Computed values

MnAl (manganese aluminum) [Imma], ferromagnetic | DFT-r2SCAN | total magnetic moment per atom 1.18 μB per atom
Mn-Al compound Mn<sub>5</sub>Al<sub>6</sub> [Immm] | DFT-r2SCAN | total magnetic moment per atom 1.29 μB per atom
InRhCo<sub>2</sub>C (indium rhodium cobalt carbide) [P4/mmm], same cell size and shape as MgRhCo<sub>2</sub>C | mBEEF | total magnetic moment per atom 0.47 μB per atom
Ti-Rh-Co-Tl compound TiRhCoTl [F-43m] | revTPSS | total magnetic moment per atom 0.27 μB per atom
WCr<sub>2</sub>PtC (tungsten chromium platinum carbide) [P4/mmm], biaxially strained by +1% in the (001) plane | DFT-r2SCAN | total magnetic moment per atom 0.00 μB per atom
Ba<sub>2</sub>HO<sub>3</sub>V [Immm] | AM05 | total magnetic moment per atom 0.00 μB per atom
ZrRu<sub>2</sub>N (zirconium ruthenium nitride) [P4/nmm] | HSE12s | total magnetic moment per atom 0.68 μB per atom
TiTaO<sub>4</sub> (titanium tantalum oxide) [I-4m2] | SCAN | total magnetic moment per atom 0.14 μB per atom